DFT results

With HSE06 hybrid DFT, we obtain for CoLiS2 (space group P-3m1) a computed band gap of 1.79 eV.
Calculations on Sr2MgPt3As4 (space group P-4m2) with HSE06 hybrid DFT yield a computed band gap of 0.00 eV.
Calculations on In2Rh2La5 (space group Cmce) with r2SCAN meta-GGA yield a computed band gap of 0.00 eV.
Calculations on C8H8Cl2CuN4O8 (space group C2/c) with HSE06 hybrid DFT yield a computed band gap of 3.88 eV.
With HSE06 hybrid DFT, we obtain for NpPb2Ag2O6 (space group C2/m) a computed band gap of 2.95 eV.
With r2SCAN meta-GGA, we obtain for Ag3GaAl3 (space group P63/m) a computed band gap of 0.00 eV.
Calculations on Mo6FeSe8 (space group P1) with HSE06 hybrid DFT yield a computed band gap of 0.40 eV.
Calculations on InCu2Si (space group P2_1/m) with r2SCAN meta-GGA yield a computed band gap of 0.00 eV.
Calculations on TaHTeSe (space group R3m) with HSE06 hybrid DFT yield a computed band gap of 1.91 eV.
Calculations on K2MnPo2 (space group Ibam) with HSE06 hybrid DFT yield a computed band gap of 2.35 eV.
Calculations on Mn3ClF5 (space group Cmmm) with HSE06 hybrid DFT yield a computed band gap of 4.41 eV.
Calculations on TaTlOI4 (space group C2) with HSE06 hybrid DFT yield a computed band gap of 1.30 eV.
With HSE06 hybrid DFT, we obtain for Ni2CsSe3 (space group P-3m1) a computed band gap of 1.01 eV.
With HSE06 hybrid DFT, we obtain for CdS2O7 (space group P21/c) a computed band gap of 6.32 eV.
With HSE06 hybrid DFT, we obtain for Ti3NSe (space group Cmcm) a computed band gap of 0.00 eV.
With HSE06 hybrid DFT, we obtain for Os2As3P (space group Pm) a computed band gap of 1.23 eV.
Calculations on C12H19Cl2N3OPd (space group P-1) with r2SCAN+rVV10 yield a computed band gap of 2.95 eV.
With HSE06 hybrid DFT, we obtain for Na5TcO4F2 (space group Amm2) a computed band gap of 2.92 eV.
With HSE06 hybrid DFT, we obtain for BP2H5 (space group P1) a computed band gap of 4.04 eV.
With HSE06 hybrid DFT, we obtain for U3ThS4 (space group Cmmm) a computed band gap of 0.00 eV.
Calculations on Co2CaSiC (space group Cmcm) with HSE06 hybrid DFT yield a computed band gap of 0.00 eV.
With HSE06 hybrid DFT, we obtain for MnCe3Tl4S8 (space group R-3m) a computed band gap of 0.00 eV.
With r2SCAN meta-GGA, we obtain for La3Ge5 (space group Fdd2) a computed band gap of 0.00 eV.
Calculations on GdSiBO5 (space group P3_1) with HSE06 hybrid DFT yield a computed band gap of 7.10 eV.
With HSE06 hybrid DFT, we obtain for Sn2AuSe4 (space group Cc) a computed band gap of 0.00 eV.
Calculations on SrAuSe2O6 (space group C2/c) with HSE06 hybrid DFT yield a computed band gap of 2.34 eV.
With HSE06 hybrid DFT, we obtain for Pb2Rb3I2Br5 (space group I4/mmm) a computed band gap of 2.51 eV.
Calculations on Cs4Mn3Cl10 (space group I4/mmm) with HSE06 hybrid DFT yield a computed band gap of 5.36 eV.
With HSE06 hybrid DFT, we obtain for Tl2HoYSe4 (space group P2/m) (remark: 4f levels left out) a computed band gap of 1.70 eV.
Calculations on RbAgMgS2 (space group Cmme) with HSE06 hybrid DFT yield a computed band gap of 3.19 eV.
Calculations on MgBa2SeO6 (space group Fm-3m) with HSE06 hybrid DFT yield a computed band gap of 2.65 eV.
Calculations on CrSeBr (space group Pmmn) with r2SCAN+rVV10 yield a computed band gap of 0.51 eV.